Task: estimate the PBEsol result for Tl in the Ag matrix at +0.2 GPa and a temperature of 370 °C (remark: positive pressure is hydrostatic tension).
Answer: solute-vacancy binding energy 0.174 eV and exchange barrier 0.349 eV

Q: What does PBEsol give for Sb in the Cu matrix at +1 GPa and a temperature of 290 °C (remark: positive pressure is hydrostatic tension)?
A: The solute-vacancy binding energy is 0.463 eV and the exchange barrier is 0.452 eV.

Task: estimate the VASP (PBE) result for Ga in the Ag matrix at −1.5 GPa and a temperature of 415 °C (remark: positive pressure is hydrostatic tension).
Answer: solute-vacancy binding energy 0.0820 eV, solute's relaxation volume -2.29 Å³, activation energy of the solute's diffusion 1.43 eV and log10 of the solute's D in cm²/s -12.56

Q: What does VASP (PBE) give for dilute Pb in Cu (350 °C)?
A: The solute-vacancy binding energy is 0.566 eV, the exchange barrier is 0.136 eV, the activation energy of the solute's diffusion is 1.29 eV and the log10 of the solute's D in cm²/s is -12.50.

Q: What does PBEsol give for Au in the Cu matrix at −0.8 GPa and a temperature of 600 °C (remark: positive pressure is hydrostatic tension)?
A: The solute-vacancy binding energy is 0.153 eV, the exchange barrier is 0.816 eV and the solute's relaxation volume is 6.63 Å³.

Q: What does VASP (PBE) give for Bi in Ag at 380 °C and −0.8 GPa (remark: positive pressure is hydrostatic tension)?
A: The solute-vacancy binding energy is 0.305 eV, the attempt frequency is 1.73 THz and the log10 of the solute's D in cm²/s is -11.71.

Task: estimate the DFT code (LDA) result for Sn in the Cu matrix at +0.7 GPa and a temperature of 425 °C (remark: positive pressure is hydrostatic tension).
Answer: solute-vacancy binding energy 0.452 eV, exchange barrier 0.416 eV, activation energy of the solute's diffusion 1.76 eV and log10 of the solute's D in cm²/s -14.70

Q: What does our DFT code (LDA) give for Sb in the Ag matrix at +0.6 GPa and a temperature of 285 °C (remark: positive pressure is hydrostatic tension)?
A: The solute-vacancy binding energy is 0.386 eV, the exchange barrier is 0.534 eV, the solute's relaxation volume is 7.70 Å³ and the log10 of the solute's D in cm²/s is -15.97.

Q: What does our DFT code (LDA) give for Tl in the Cu matrix at +0.7 GPa and a temperature of 425 °C (remark: positive pressure is hydrostatic tension)?
A: The solute-vacancy binding energy is 0.473 eV, the exchange barrier is 0.315 eV, the activation energy of the solute's diffusion is 1.70 eV and the log10 of the solute's D in cm²/s is -14.33.

Task: estimate the PBEsol result for Sb in the Ir matrix at +0.5 GPa and a temperature of 700 °C (remark: positive pressure is hydrostatic tension).
Answer: solute-vacancy binding energy 0.683 eV, solute's relaxation volume 5.04 Å³ and attempt frequency 2.22 THz